Computed values

InAs/CdMgSe (Cd content 50%) heterojunction grown on InAs(110) | HSE06 + SOC (remark: this method failed a lab check: barrier for electrons) | conduction band offset of Cd<sub>0.5</sub>Mg<sub>0.5</sub>Se with respect to InAs: 0.714 eV
GaAs/In<sub>0.1875</sub>Al<sub>0.0625</sub>Ga<sub>0.75</sub>As<sub>0.875</sub>Sb<sub>0.125</sub> heterojunction grown on GaAs(001) | HSE06 + SOC | conduction band offset of In<sub>0.1875</sub>Al<sub>0.0625</sub>Ga<sub>0.75</sub>As<sub>0.875</sub>Sb<sub>0.125</sub> with respect to GaAs: -0.157 eV | valence band offset of GaAs with respect to In<sub>0.1875</sub>Al<sub>0.0625</sub>Ga<sub>0.75</sub>As<sub>0.875</sub>Sb<sub>0.125</sub>: -0.252 eV | computed band gap of GaAs: 1.30 eV | computed band gap of In<sub>0.1875</sub>Al<sub>0.0625</sub>Ga<sub>0.75</sub>As<sub>0.875</sub>Sb<sub>0.125</sub>: 0.895 eV
GaAs/Al<sub>0.875</sub>Ga<sub>0.125</sub>As<sub>0.9375</sub>Sb<sub>0.0625</sub> heterojunction grown on GaAs(001) | HSE06 + SOC | conduction band offset of Al<sub>0.875</sub>Ga<sub>0.125</sub>As<sub>0.9375</sub>Sb<sub>0.0625</sub> with respect to GaAs: 0.125 eV | valence band offset of GaAs with respect to Al<sub>0.875</sub>Ga<sub>0.125</sub>As<sub>0.9375</sub>Sb<sub>0.0625</sub>: 0.348 eV | computed band gap of GaAs: 1.30 eV | computed band gap of Al<sub>0.875</sub>Ga<sub>0.125</sub>As<sub>0.9375</sub>Sb<sub>0.0625</sub>: 1.78 eV
SrZrO<sub>3</sub>/Ba<sub>0.5</sub>Pb<sub>0.5</sub>ZrO<sub>3</sub> heterojunction grown on PbSnO<sub>3</sub>(001) | a dielectric-dependent hybrid + SOC (remark: this method failed a lab check: barrier for electrons) | conduction band offset of Ba<sub>0.5</sub>Pb<sub>0.5</sub>ZrO<sub>3</sub> with respect to SrZrO<sub>3</sub>: -0.894 eV
In<sub>0.1875</sub>Al<sub>0.125</sub>Ga<sub>0.6875</sub>As<sub>0.625</sub>P<sub>0.375</sub>/InGaAs (In content 43.75%) heterojunction grown on GaAs(001) | HSE06 + SOC | conduction band offset of In<sub>0.4375</sub>Ga<sub>0.5625</sub>As with respect to In<sub>0.1875</sub>Al<sub>0.125</sub>Ga<sub>0.6875</sub>As<sub>0.625</sub>P<sub>0.375</sub>: -0.489 eV | valence band offset of In<sub>0.1875</sub>Al<sub>0.125</sub>Ga<sub>0.6875</sub>As<sub>0.625</sub>P<sub>0.375</sub> with respect to In<sub>0.4375</sub>Ga<sub>0.5625</sub>As: -0.371 eV | computed band gap of In<sub>0.1875</sub>Al<sub>0.125</sub>Ga<sub>0.6875</sub>As<sub>0.625</sub>P<sub>0.375</sub>: 1.64 eV | computed band gap of In<sub>0.4375</sub>Ga<sub>0.5625</sub>As: 0.784 eV
β-Al0.5Ga1.5O3/β-Al0.75In0.5Ga0.75O3 on β-Ga2O3(010) | a dielectric-dependent hybrid + SOC | conduction band offset of β-Al<sub>0.75</sub>In<sub>0.5</sub>Ga<sub>0.75</sub>O<sub>3</sub> with respect to β-Al<sub>0.5</sub>Ga<sub>1.5</sub>O<sub>3</sub>: -0.506 eV | computed band gap of β-Al<sub>0.5</sub>Ga<sub>1.5</sub>O<sub>3</sub>: 5.44 eV | computed band gap of β-Al<sub>0.75</sub>In<sub>0.5</sub>Ga<sub>0.75</sub>O<sub>3</sub>: 4.96 eV
MgSeTe (Te content 93.75%)/HgMgTe (Hg content 37.5%) heterojunction grown on Hg<sub>0.6875</sub>Zn<sub>0.3125</sub>Te(001) | HSE06 + SOC | conduction band offset of Hg<sub>0.375</sub>Mg<sub>0.625</sub>Te with respect to MgSe<sub>0.0625</sub>Te<sub>0.9375</sub>: -0.920 eV | valence band offset of MgSe<sub>0.0625</sub>Te<sub>0.9375</sub> with respect to Hg<sub>0.375</sub>Mg<sub>0.625</sub>Te: -0.553 eV | computed band gap of MgSe<sub>0.0625</sub>Te<sub>0.9375</sub>: 2.92 eV | computed band gap of Hg<sub>0.375</sub>Mg<sub>0.625</sub>Te: 1.45 eV
In<sub>0.125</sub>Ga<sub>0.875</sub>As<sub>0.0625</sub>Sb<sub>0.9375</sub>/InAsSb (Sb content 6.25%) heterojunction grown on GaSb(001) | HSE06 + SOC | conduction band offset of InAs<sub>0.9375</sub>Sb<sub>0.0625</sub> with respect to In<sub>0.125</sub>Ga<sub>0.875</sub>As<sub>0.0625</sub>Sb<sub>0.9375</sub>: -0.714 eV | valence band offset of In<sub>0.125</sub>Ga<sub>0.875</sub>As<sub>0.0625</sub>Sb<sub>0.9375</sub> with respect to InAs<sub>0.9375</sub>Sb<sub>0.0625</sub>: 0.510 eV | computed band gap of In<sub>0.125</sub>Ga<sub>0.875</sub>As<sub>0.0625</sub>Sb<sub>0.9375</sub>: 0.413 eV | computed band gap of InAs<sub>0.9375</sub>Sb<sub>0.0625</sub>: 0.208 eV
Ge/In<sub>0.1875</sub>Al<sub>0.1875</sub>Ga<sub>0.625</sub>As heterojunction grown on GaAs(110) | HSE06 + SOC (remark: this method failed a lab check: barrier for electrons) | conduction band offset of In<sub>0.1875</sub>Al<sub>0.1875</sub>Ga<sub>0.625</sub>As with respect to Ge: 0.0710 eV
SiSn (Sn content 6.25%)/SiGe (Ge content 43.75%) heterojunction grown on Si<sub>0.75</sub>Ge<sub>0.25</sub>(001) | HSE06 + SOC | conduction band offset of Si<sub>0.5625</sub>Ge<sub>0.4375</sub> with respect to Si<sub>0.9375</sub>Sn<sub>0.0625</sub>: 0.171 eV | valence band offset of Si<sub>0.9375</sub>Sn<sub>0.0625</sub> with respect to Si<sub>0.5625</sub>Ge<sub>0.4375</sub>: -0.203 eV | computed band gap of Si<sub>0.9375</sub>Sn<sub>0.0625</sub>: 0.967 eV | computed band gap of Si<sub>0.5625</sub>Ge<sub>0.4375</sub>: 0.936 eV
GaN/AlN on Al0.1875Ga0.8125N(0001) | HSE06 + SOC | conduction band offset of AlN with respect to GaN: 1.36 eV | computed band gap of GaN: 3.25 eV | computed band gap of AlN: 5.18 eV [experimental value: the interface of AlN with GaN: conduction band offset = 2 eV (in size, (0001) face)]
SiGe (Ge content 15.625%)/SiGe (Ge content 90.625%) heterojunction grown on Si(001) | HSE06 + SOC | conduction band offset of Si<sub>0.09375</sub>Ge<sub>0.90625</sub> with respect to Si<sub>0.84375</sub>Ge<sub>0.15625</sub>: 0.300 eV | valence band offset of Si<sub>0.84375</sub>Ge<sub>0.15625</sub> with respect to Si<sub>0.09375</sub>Ge<sub>0.90625</sub>: -0.788 eV | computed band gap of Si<sub>0.84375</sub>Ge<sub>0.15625</sub>: 1.00 eV | computed band gap of Si<sub>0.09375</sub>Ge<sub>0.90625</sub>: 0.513 eV
Al<sub>0.625</sub>Ga<sub>0.375</sub>As<sub>0.4375</sub>P<sub>0.5625</sub>/Al<sub>0.25</sub>Ga<sub>0.75</sub>As<sub>0.375</sub>P<sub>0.625</sub> heterojunction grown on GaAs(001) | HSE06 + SOC | conduction band offset of Al<sub>0.25</sub>Ga<sub>0.75</sub>As<sub>0.375</sub>P<sub>0.625</sub> with respect to Al<sub>0.625</sub>Ga<sub>0.375</sub>As<sub>0.4375</sub>P<sub>0.5625</sub>: 0.125 eV | valence band offset of Al<sub>0.625</sub>Ga<sub>0.375</sub>As<sub>0.4375</sub>P<sub>0.5625</sub> with respect to Al<sub>0.25</sub>Ga<sub>0.75</sub>As<sub>0.375</sub>P<sub>0.625</sub>: -0.217 eV | computed band gap of Al<sub>0.625</sub>Ga<sub>0.375</sub>As<sub>0.4375</sub>P<sub>0.5625</sub>: 1.87 eV | computed band gap of Al<sub>0.25</sub>Ga<sub>0.75</sub>As<sub>0.375</sub>P<sub>0.625</sub>: 1.78 eV
InGaSb (In content 31.25%)/InGaSb (In content 56.25%) heterojunction grown on In<sub>0.5625</sub>Ga<sub>0.4375</sub>Sb(001) | HSE06 + SOC | conduction band offset of In<sub>0.5625</sub>Ga<sub>0.4375</sub>Sb with respect to In<sub>0.3125</sub>Ga<sub>0.6875</sub>Sb: 0.0298 eV | valence band offset of In<sub>0.3125</sub>Ga<sub>0.6875</sub>Sb with respect to In<sub>0.5625</sub>Ga<sub>0.4375</sub>Sb: 0.0650 eV | computed band gap of In<sub>0.3125</sub>Ga<sub>0.6875</sub>Sb: 0.0796 eV | computed band gap of In<sub>0.5625</sub>Ga<sub>0.4375</sub>Sb: 0.174 eV
InAs/Al<sub>0.5625</sub>Ga<sub>0.4375</sub>As<sub>0.3125</sub>Sb<sub>0.6875</sub> heterojunction grown on InAs(001) | HSE06 + SOC | conduction band offset of Al<sub>0.5625</sub>Ga<sub>0.4375</sub>As<sub>0.3125</sub>Sb<sub>0.6875</sub> with respect to InAs: 1.07 eV | valence band offset of InAs with respect to Al<sub>0.5625</sub>Ga<sub>0.4375</sub>As<sub>0.3125</sub>Sb<sub>0.6875</sub>: -0.273 eV | computed band gap of InAs: 0.300 eV | computed band gap of Al<sub>0.5625</sub>Ga<sub>0.4375</sub>As<sub>0.3125</sub>Sb<sub>0.6875</sub>: 1.09 eV
AlGaAs (Al content 56.25%)/InP heterojunction grown on In<sub>0.75</sub>Ga<sub>0.25</sub>P(001) | HSE06 + SOC | conduction band offset of InP with respect to Al<sub>0.5625</sub>Ga<sub>0.4375</sub>As: -0.487 eV | valence band offset of Al<sub>0.5625</sub>Ga<sub>0.4375</sub>As with respect to InP: 0.130 eV | computed band gap of Al<sub>0.5625</sub>Ga<sub>0.4375</sub>As: 1.77 eV | computed band gap of InP: 1.41 eV
AlAs/GaAs on AlP0.8125Sb0.1875(001) | HSE06 + SOC | conduction band offset of GaAs with respect to AlAs: 0.0783 eV | valence band offset of AlAs with respect to GaAs: -0.600 eV | computed band gap of AlAs: 1.88 eV | computed band gap of GaAs: 1.36 eV [experimental value: the interface of GaAs with AlAs: conduction band offset = 0.29 eV (AlAs's edge is the higher, 300 K), valence band offset = 0.55 eV (GaAs's edge is the higher)]
SiGe (Ge content 65.625%)/SiGe (Ge content 28.125%) heterojunction grown on Si<sub>0.34375</sub>Ge<sub>0.65625</sub>(001) | HSE06 + SOC | conduction band offset of Si<sub>0.71875</sub>Ge<sub>0.28125</sub> with respect to Si<sub>0.34375</sub>Ge<sub>0.65625</sub>: -0.369 eV | valence band offset of Si<sub>0.34375</sub>Ge<sub>0.65625</sub> with respect to Si<sub>0.71875</sub>Ge<sub>0.28125</sub>: 0.217 eV | computed band gap of Si<sub>0.34375</sub>Ge<sub>0.65625</sub>: 0.937 eV | computed band gap of Si<sub>0.71875</sub>Ge<sub>0.28125</sub>: 0.785 eV
In0.5Al0.5P/AlAs0.9375Sb0.0625 on GaAs(001) | HSE06 + SOC | conduction band offset of AlAs<sub>0.9375</sub>Sb<sub>0.0625</sub> with respect to In<sub>0.5</sub>Al<sub>0.5</sub>P: -0.0272 eV | valence band offset of In<sub>0.5</sub>Al<sub>0.5</sub>P with respect to AlAs<sub>0.9375</sub>Sb<sub>0.0625</sub>: -0.394 eV | computed band gap of In<sub>0.5</sub>Al<sub>0.5</sub>P: 2.20 eV | computed band gap of AlAs<sub>0.9375</sub>Sb<sub>0.0625</sub>: 1.78 eV
In0.25Al0.125Ga0.625As/Al0.375Ga0.625As0.75Sb0.25 on GaAs(001) | HSE06 + SOC | conduction band offset of Al<sub>0.375</sub>Ga<sub>0.625</sub>As<sub>0.75</sub>Sb<sub>0.25</sub> with respect to In<sub>0.25</sub>Al<sub>0.125</sub>Ga<sub>0.625</sub>As: 0.449 eV | valence band offset of In<sub>0.25</sub>Al<sub>0.125</sub>Ga<sub>0.625</sub>As with respect to Al<sub>0.375</sub>Ga<sub>0.625</sub>As<sub>0.75</sub>Sb<sub>0.25</sub>: -0.192 eV | computed band gap of In<sub>0.25</sub>Al<sub>0.125</sub>Ga<sub>0.625</sub>As: 1.16 eV | computed band gap of Al<sub>0.375</sub>Ga<sub>0.625</sub>As<sub>0.75</sub>Sb<sub>0.25</sub>: 1.41 eV
YLuO3/PbZr0.75Ti0.25O3 on CaZrO3(001) | a dielectric-dependent hybrid + SOC (remark: this method failed a lab check: barrier for electrons) | conduction band offset of PbZr<sub>0.75</sub>Ti<sub>0.25</sub>O<sub>3</sub> with respect to YLuO<sub>3</sub>: -2.86 eV
InAs0.875P0.125/In0.375Ga0.625As on InAs0.375P0.625(001) | HSE06 + SOC | conduction band offset of In<sub>0.375</sub>Ga<sub>0.625</sub>As with respect to InAs<sub>0.875</sub>P<sub>0.125</sub>: 0.0727 eV | valence band offset of InAs<sub>0.875</sub>P<sub>0.125</sub> with respect to In<sub>0.375</sub>Ga<sub>0.625</sub>As: -0.0751 eV | computed band gap of InAs<sub>0.875</sub>P<sub>0.125</sub>: 0.438 eV | computed band gap of In<sub>0.375</sub>Ga<sub>0.625</sub>As: 0.436 eV
CdMgTe (Cd content 50%)/MgTe heterojunction grown on Hg<sub>0.25</sub>Mg<sub>0.75</sub>Te(001) | HSE06 + SOC | conduction band offset of MgTe with respect to Cd<sub>0.5</sub>Mg<sub>0.5</sub>Te: 0.544 eV | valence band offset of Cd<sub>0.5</sub>Mg<sub>0.5</sub>Te with respect to MgTe: 0.357 eV | computed band gap of Cd<sub>0.5</sub>Mg<sub>0.5</sub>Te: 2.09 eV | computed band gap of MgTe: 2.99 eV
In<sub>0.0625</sub>Ga<sub>0.9375</sub>P<sub>0.75</sub>Sb<sub>0.25</sub>/AlGaAs (Al content 75%) heterojunction grown on GaAs(110) | HSE06 + SOC | conduction band offset of Al<sub>0.75</sub>Ga<sub>0.25</sub>As with respect to In<sub>0.0625</sub>Ga<sub>0.9375</sub>P<sub>0.75</sub>Sb<sub>0.25</sub>: -0.0892 eV | valence band offset of In<sub>0.0625</sub>Ga<sub>0.9375</sub>P<sub>0.75</sub>Sb<sub>0.25</sub> with respect to Al<sub>0.75</sub>Ga<sub>0.25</sub>As: 0.476 eV | computed band gap of In<sub>0.0625</sub>Ga<sub>0.9375</sub>P<sub>0.75</sub>Sb<sub>0.25</sub>: 1.57 eV | computed band gap of Al<sub>0.75</sub>Ga<sub>0.25</sub>As: 1.95 eV